DFT-r2SCAN gives Ta3Nb(100) (Pm-3n) a surface energy per unit area of 2.5 J/m2. DFT-HSE06 gives MgSnSbAs (I212121) a calculated band-gap energy of 0.9 eV. optB86b-vdW predicts that Pt3Se4 (R-3m) has a net magnetic moment μ of 0.0 μB/atom. r2SCAN+rVV10 with independent particles and HSE06's gap, at long wavelengths predicts that Ba2ZnTeO6 (R-3m) has a zero-frequency birefringence at the independent-particle level of 0.004 and a zero-frequency IPA refractive index n(0) of 1.94.